Calculated properties

r²SCAN predicts that cesium tetrafluoroantimonate (Pbam, no. 55) has a formation enthalpy of -2.75 eV per atom.

r²SCAN predicts that FrEuO<sub>2</sub> (P6<sub>3</sub>/mmc, no. 194) has a formation enthalpy of -2.38 eV per atom.

r²SCAN predicts that YBiWO<sub>6</sub> (P-31c, no. 163) has a formation enthalpy of -2.46 eV per atom.

r2SCAN+rVV10 gives Cs<sub>2</sub>Mg<sub>2</sub>BiSb (P4mm, no. 99) a formation enthalpy of -0.70 eV per atom.

r2SCAN+rVV10 gives (H<sub>3</sub>O)(HF)<sub>3</sub>F (P-1, no. 2) a formation enthalpy of -1.54 eV per atom.

r2SCAN+rVV10 gives C5H6Cl2GaN (P-1) a formation enthalpy of -0.30 eV per atom.

r2SCAN+rVV10 gives CdSb<sub>2</sub>S<sub>4</sub> (C2/m, no. 12) a formation enthalpy of -0.43 eV per atom.

r²SCAN predicts that Ti3Fe8Pt (P3m1) has a formation enthalpy of -0.22 eV per atom.

r²SCAN gives La<sub>5</sub>AgSn<sub>3</sub> (P6<sub>3</sub>/mcm, no. 193) a formation enthalpy of -0.77 eV per atom.

r²SCAN gives Sr<sub>2</sub>Pd<sub>3</sub>Al<sub>5</sub> (Ibam, no. 72) a formation enthalpy of -0.66 eV per atom.

r²SCAN predicts that ZrFe<sub>4</sub>In (F-43m, no. 216) has a formation enthalpy of -0.11 eV per atom.

r²SCAN predicts that Cr<sub>2</sub>MnFe (Pmmm, no. 47) has a formation enthalpy of 0.15 eV per atom.

r2SCAN+rVV10 gives K2PdBr2Cl2 (Pmm2) a formation enthalpy of -1.49 eV per atom.

r²SCAN predicts that Mn<sub>2</sub>Cu<sub>3</sub>Sb<sub>4</sub> (P6<sub>3</sub>/mmc, no. 194) has a formation enthalpy of -0.01 eV per atom.

r²SCAN predicts that SrCaMgIn (F-43m) has a formation enthalpy of -0.34 eV per atom.

r2SCAN+rVV10 predicts that Ga<sub>2</sub>TeS<sub>2</sub> (Cc, no. 9) has a formation enthalpy of -0.63 eV per atom.

r2SCAN+U predicts that Pb2NiPuO8 (Cmmm) has a formation enthalpy of -1.60 eV per atom.

r2SCAN+rVV10 gives C<sub>7</sub>H<sub>12</sub>Cl<sub>3</sub>NO<sub>4</sub> (P-1, no. 2) a formation enthalpy of -0.50 eV per atom.

r²SCAN gives YNiZn4 (P-6m2) a formation enthalpy of -0.38 eV per atom.

r²SCAN predicts that BaMgAg<sub>2</sub>Ga (Imm2, no. 44) has a formation enthalpy of -0.25 eV per atom.

r²SCAN gives KNa<sub>2</sub>PbF<sub>8</sub> (P2/m, no. 10) a formation enthalpy of -2.43 eV per atom.

r²SCAN predicts that GdIrGe (Pnma, no. 62) has a formation enthalpy of -0.94 eV per atom.

r²SCAN predicts that AcCu<sub>2</sub>GaS<sub>4</sub> (I222, no. 23) has a formation enthalpy of -1.16 eV per atom.

r²SCAN predicts that BaCuZn2 (Cmcm) has a formation enthalpy of -0.19 eV per atom.